Computed values

HSE06+SOC predicts that holes in PtP2O6F2 (space group P-3) (remark: The holes are so heavy that they may hop rather than move in bands, which the calculation assumes) has a Seebeck coefficient α for a doping density of 1e+18/cm³ at 600 K of 875 uV/K, a Seebeck coefficient α for a doping density of 1e+19/cm³ at 600 K of 677 uV/K, a Seebeck coefficient α for a doping density of 1e+20/cm³ at 600 K of 478 uV/K and a Seebeck coefficient α for a doping density of 1e+21/cm³ at 600 K of 278 uV/K.
HSE06+SOC predicts that holes in BaAu2F12 (space group P-4m2) has a Seebeck coefficient α for a doping density of 1e+18/cm³ at 600 K of 786 uV/K, a Seebeck coefficient α for a doping density of 1e+19/cm³ at 600 K of 588 uV/K, a Seebeck coefficient α for a doping density of 1e+20/cm³ at 600 K of 390 uV/K and a Seebeck coefficient α for a doping density of 1e+21/cm³ at 600 K of 197 uV/K.
HSE06+SOC gives electrons in ScCuSi (space group Pnma) a Seebeck coefficient α for a doping density of 1e+18/cm³ at 600 K of 7 uV/K, a Seebeck coefficient α for a doping density of 1e+19/cm³ at 600 K of 6 uV/K, a Seebeck coefficient α for a doping density of 1e+20/cm³ at 600 K of 4 uV/K and a Seebeck coefficient α for a doping density of 1e+21/cm³ at 600 K of -20 uV/K.
HSE06+SOC predicts that p-type conduction in monoclinic CsNa2Be6(BO3)5 (space group C2, no. 5) (remark: The holes are so heavy that they may hop rather than move in bands, which the calculation assumes) has a Seebeck coefficient α for a doping density of 1e+18/cm³ at 600 K of 812 uV/K, a Seebeck coefficient α for a doping density of 1e+19/cm³ at 600 K of 613 uV/K, a Seebeck coefficient α for a doping density of 1e+20/cm³ at 600 K of 415 uV/K and a Seebeck coefficient α for a doping density of 1e+21/cm³ at 600 K of 220 uV/K.
HSE06+SOC gives electrons in the conduction band of orthorhombic aluminum niobate (space group Pbcn, no. 60) a Seebeck coefficient α for a doping density of 1e+18/cm³ at 600 K of -695 uV/K, a Seebeck coefficient α for a doping density of 1e+19/cm³ at 600 K of -497 uV/K, a Seebeck coefficient α for a doping density of 1e+20/cm³ at 600 K of -301 uV/K and a Seebeck coefficient α for a doping density of 1e+21/cm³ at 600 K of -122 uV/K.
r2SCAN+SOC gives p-type conduction in orthorhombic Sr2SnSeS3 (space group Ama2, no. 40) a Seebeck coefficient α for a doping density of 1e+18/cm³ at 600 K of 673 uV/K, a Seebeck coefficient α for a doping density of 1e+19/cm³ at 600 K of 475 uV/K, a Seebeck coefficient α for a doping density of 1e+20/cm³ at 600 K of 280 uV/K and a Seebeck coefficient α for a doping density of 1e+21/cm³ at 600 K of 99 uV/K.
HSE06 hybrid DFT predicts that p-type conduction in trigonal Tm2O2(CN2) (space group P-3m1, no. 164) has a Seebeck coefficient α for a doping density of 1e+18/cm³ at 600 K of 780 uV/K, a Seebeck coefficient α for a doping density of 1e+19/cm³ at 600 K of 582 uV/K, a Seebeck coefficient α for a doping density of 1e+20/cm³ at 600 K of 384 uV/K and a Seebeck coefficient α for a doping density of 1e+21/cm³ at 600 K of 187 uV/K.
HSE06+SOC gives p-type conduction in monoclinic BiAs3S6 (space group P21/m, no. 11) a Seebeck coefficient α for a doping density of 1e+18/cm³ at 600 K of 650 uV/K, a Seebeck coefficient α for a doping density of 1e+19/cm³ at 600 K of 452 uV/K, a Seebeck coefficient α for a doping density of 1e+20/cm³ at 600 K of 256 uV/K and a Seebeck coefficient α for a doping density of 1e+21/cm³ at 600 K of 81 uV/K.
r2SCAN+SOC gives electrons in MgCdSeS (space group P3m1) a Seebeck coefficient α for a doping density of 1e+18/cm³ at 600 K of -370 uV/K, a Seebeck coefficient α for a doping density of 1e+19/cm³ at 600 K of -184 uV/K and a Seebeck coefficient α for a doping density of 1e+20/cm³ at 600 K of -58 uV/K.
r2SCAN+SOC predicts that electrons in the conduction band of tetragonal MgBeTe2 (space group P-4m2, no. 115) has a Seebeck coefficient α for a doping density of 1e+18/cm³ at 600 K of -621 uV/K, a Seebeck coefficient α for a doping density of 1e+19/cm³ at 600 K of -423 uV/K, a Seebeck coefficient α for a doping density of 1e+20/cm³ at 600 K of -232 uV/K and a Seebeck coefficient α for a doping density of 1e+21/cm³ at 600 K of -85 uV/K.
HSE06+SOC gives electrons in the conduction band of monoclinic Al3BN4 (space group Cm, no. 8) a Seebeck coefficient α for a doping density of 1e+18/cm³ at 600 K of -554 uV/K, a Seebeck coefficient α for a doping density of 1e+19/cm³ at 600 K of -360 uV/K, a Seebeck coefficient α for a doping density of 1e+20/cm³ at 600 K of -193 uV/K and a Seebeck coefficient α for a doping density of 1e+21/cm³ at 600 K of -81 uV/K.
HSE06+SOC gives p-type conduction in trigonal La3PtGa5O14 (space group P321, no. 150) (remark: The holes are so heavy that they may hop rather than move in bands, which the calculation assumes) a Seebeck coefficient α for a doping density of 1e+18/cm³ at 600 K of 753 uV/K, a Seebeck coefficient α for a doping density of 1e+19/cm³ at 600 K of 554 uV/K, a Seebeck coefficient α for a doping density of 1e+20/cm³ at 600 K of 355 uV/K and a Seebeck coefficient α for a doping density of 1e+21/cm³ at 600 K of 146 uV/K.